First-principles data

| Crystal | Method | Remark | Bond dissociation energy D_0 [eV] |
|---|---|---|---|
| SnCl3 + Cl channel of gas-phase SnCl4 dissociation | CCSD(T)//ωB97X-D3(BJ) | not checked against measurements | 3.59 |